First-principles data

rock-salt scandium monoselenide (Fm-3m, no. 225), Ge_Sc defect, 1 in 16
functional: HSE06
remark: doubtful: it includes the strain energy of another functional's geometry
substitution energy E_sub: 3.57 eV

Hf3NbCN2(010) surface (Imm2, no. 44), 11.3 Å film
functional: v2-sregTM
density of states within about 0.2 eV of the Fermi energy: 0.478 states/eV per atom

TiSn3S7Te (P3m1, no. 156)
functional: r²SCAN+D3(BJ)
lattice parameter along the a axis: 3.646 Å
lattice parameter c: 24.15 Å

Mg9Si5 (P63/m), Cd substituting for Mg (4-fold site), 1 in 18
functional: optPBE-vdW
density of states within about 0.4 eV of the Fermi energy: 0.105 states/eV per atom

CuAl2-type iron distannide, Ir_Fe defect, 1 in 8
functional: optB88-vdW
remark: not the ground state
density of states within about 0.4 eV of the Fermi energy: 0.655 states/eV per atom
spin polarization ratio near the Fermi energy: -27.42 %
total spin magnetic moment of the cell: 11.42 μB
maximum local spin moment: 1.882 μB

Zr8Rh (I4/mmm, no. 139)
functional: HSE12s
mean atomic volume: 21.7 A^3/atom

Sr3Pd6Bi2Sb (P-3m1, no. 164), neutral V_Pd defect, 36-atom cell, from the pure elements
functional: GAM
remark: doubtful: it includes the strain energy of another functional's geometry
energy of formation: 0.83 eV

In2CrAlO6 (R3, no. 146), Hg_Al defect, 1 in 4
functional: r2SCAN
total spin magnetic moment of the cell: 11 μB
maximum local spin moment: 2.584 μB